Crystal & System & Method & Remark & log10 k$_{f}$ (k$_{f}$ in s⁻¹, ZPE-corrected) at 125 °C & log10 k$_{f}$ (k$_{f}$ in s⁻¹, ZPE-corrected) at 400 °C & log10 of the backward rate constant in s⁻¹, including ZPE correction, at 125 °C & log10 of the backward rate constant in s⁻¹, including ZPE correction, at 400 °C \\
\hline
O vacancy near the interface of SiO$_{2}$ on the polar faces of 4H-SiC & 0.4 Å into the amorphous SiO2 from interface 2, the C face, (000-1), of 4H-SiC against SiO2, total charge 0, reaction: Si-C + H2O → Si-OH + H-C & HISS + transition-state theory with a kT/h prefactor & one path at one site in one model; not checked against measurements & 10.5 & 11.7 & -27.7 & -10.9 \\